Computed values

hydrogenated amorphous silicon carbonitride (SiCN:H) with 39% H (modelled as Si36N22C28H54), one N2 molecule
functional: r²SCAN on r²SCAN+rVV10 geometries
remark: not checked against measurements; the glass is a bond-switching model
solution energy at the lowest site (from the free gas, negative if bound, median over 5 cells): -0.04 eV